First-principles data

compound & symmetry & method & remark & formation energy referenced to the I4/mmm phases of CrRu₈ and CrPd₈ [meV atom⁻¹] \\
\hline
CrPd5Ru3 & Imm2 & DFT-r2SCAN & doubtful: it includes the strain energy of another functional's geometry & 168.4 \\